* (101) surface of α-cristobalite SiO₂ with 4.9 Q³ silanols/nm², band of the bend of OH bonded to Si (the higher in wavenumber of 2 such; one mode per cell) at the reacting site after the step O-H* + SiMe3(OEt) → O-SiMe2(OEt)* + CH4, 1.6 nm² supercell: r2SCAN+rVV10 (remark: such values missed their lab check in r2SCAN+rVV10; the product may have lower forms) harmonic wavenumber 1069 cm-1, harmonic wavenumber with D in place of H 807 cm-1